DFT results

Task: estimate the r2SCAN result for V_O with 2 added F near the a-HfO2/a-SiO2 interface (0.8 Å from interface 1 on the amorphous SiO2 side) (remark: one site in one model; shallow levels aren't counted).
Answer: stable charge state across the a-HfO2 band gap 0.00 e